Computed values

SiH4 adsorbed on GaAs(100)-(2×2), ending in As-S pairs, 0.78 intact molecules per nm²
functional: r2SCAN+rVV10
minimum nonbonded Si(ads)···As(surf) distance: 3.67 angstrom
largest-magnitude change in Si-H bond length on adsorption (signed): 0.008 angstrom